| formula | symmetry | functional | mean atomic volume [A^3/atom] |
|---|---|---|---|
| Y12Cu5In | Immm | r²SCAN | 26 |
| Pu2TlLiO8 | Cmmm, orthorhombic | r²SCAN | 13 |
| CdSrOSe | P6_3mc, hexagonal | r²SCAN | 23 |
| BaSrP2O7 | Pnma | r²SCAN | 16 |